Calculated properties

Compound & System & Method & Remark & ⟨ECoN⟩ of Al & Mean Al–ligand bond length [angstrom] & Average Bader charge on the aluminum atoms [e] & Shortest Al–Al distance [angstrom] & d$_{min}$(Al–V_O) [angstrom] & Mean change of the bond vectors well away from the dopants [angstrom] \\
\hline
free-standing (001) slab of monoclinic (P21/c) HfO$_2$ with 6 cation layers & 2×1 cell, bare, doped with 2 Al for Hf and 1 O vacancy per 53 Å² cell, dopants in the second cation layer & r2SCAN+rVV10 & not checked against measurements & 4.75 & 1.861 & 2.50 & 3.24 & 2.84 & 0.02 \\